First-principles data

| compound | symmetry | method | result |
|---|---|---|---|
| BiO$_{2}$ | Pmc2$_{1}$ | r²SCAN shifted to the HSE06 gap | calculated onset above band gap 0.30 eV; onset of direct absorption at 10 per μm 2.27 eV; direct absorption at 589 nm 2.0 per μm; efficiency of an ideal solar cell 0.5 μm thick by direct absorption 17.3 % |
| Y5Ni2Zn | I4/mcm | r2SCAN | volume 23.7 Å³ per atom |
| Ba3In2Sn4 | C2/m | r2SCAN | colour CIELAB (L*) 77; colour CIELAB (a*) 0.00; colour CIELAB (b*) -4; colour CIELAB (C*) 4 |
| LiCdZnF6 | P42nm | HSE06 | calculated gap of one spin 7.18 eV |
| Ni$_{5}$Al | Cmmm | r2SCAN | unscreened plasma energy of free electrons 4.83 eV; least unscreened plasma energy over polarisations 4.46 eV; plasmonic quality −ε1/ε2 at 633 nm 0.48; sunlight absorbed by an opaque piece 31 %; daylight through a 10 nm film 21 %; mean interband ε2 from 800 to 2500 nm 52 |
| Y2Sc4Ga3N3 | C2/c | r2SCAN | electrons per atom (filled shells, Y 4d) 1.8; band centre from the Fermi level (filled shells, Y 4d) -2.52 eV; electrons per atom (filled shells, Sc 3d) 1.6; band centre from the Fermi level (filled shells, Sc 3d) -2.52 eV; electrons per atom (filled shells, Ga 4s) 1.1; band centre from the Fermi level (filled shells, Ga 4s) -6.16 eV |
| Ta$_{4}$Fe$_{2}$N | Fd$\bar{3}$m | r2SCAN | field gradient Vzz (Fe) -1.75 ×10²¹ V/m²; field gradient's asymmetry (Fe) 0.00; field gradient Vzz (N) 0.11 ×10²¹ V/m²; field gradient's asymmetry (N) 0.00; quadrupole coupling size (N) 0.055 MHz; highest NQR line (N) 0.041 MHz |
| Ta$_{5}$Au | Cmmm | r2SCAN | reflectance (450 nm) 52 %; reflectance (550 nm) 57 %; reflectance (633 nm) 60 %; reflectance (650 nm) 61 % |
| La$_{2}$Co$_{5}$Zn$_{12}$ | R$\bar{3}$m | r2SCAN | energy of formation -0.17 eV per atom |
| Y$_{2}$Cu$_{3}$Al | Fmmm | r2SCAN | nearest neighbours (Cu–Al) 2.45 Å; nearest neighbours (Y–Cu) 3.02 Å |
| Li$_{2}$Al$_{2}$SeS$_{3}$ | C2 | r²SCAN shifted to the HSE06 gap | refractive index at long wavelengths 2.07; electronic permittivity 4.26; refractive index at 589 nm 2.13; birefringence at long wavelengths 0.024; birefringence at 589 nm 0.029; Abbe number 25 |
| CrB$_{2}$O$_{6}$ | Ibam | r2SCAN | field gradient Vzz (Cr) 3.84 ×10²¹ V/m²; field gradient's asymmetry (Cr) 0.03; quadrupole coupling size (Cr) 13.9 MHz; highest NQR line (Cr) 6.96 MHz; field gradient Vzz (B) -1.42 ×10²¹ V/m²; field gradient's asymmetry (B) 0.50 |